Simulation summary

According to GGA-PBEsol, diffusion of the interstitial O along the coincidence interface of C54 TiSi2(001) with Ti-terminated TiN(111) (7:19 commensurate surface cells, twist angle 4.2°, in-plane strains of -3.1% and -3.6% in TiN, axes chosen so that a < b < c) (remark: the same calculation in r2SCAN missed its lab check; an idealized interface; not relaxed in its magnetic state; the interface was relaxed in a higher electronic state) has a segregation energy of the defect from the TiSi2 lattice interior (negative = trapped at the boundary) of -2.72 eV.